First-principles data

WC predicts that Ga4As3N in P-43m, No. 215 (remark: doubtful: it includes the strain energy of another functional's geometry) has a mixing energy relative to GaAs and GaN in the F-43m structure of 202.7 meV atom⁻¹.
LAK predicts that Ga4AsN3 in P-43m, No. 215 (remark: doubtful: it includes the strain energy of another functional's geometry) has a mixing energy relative to GaAs and GaN in the F-43m structure of 319.0 meV atom⁻¹.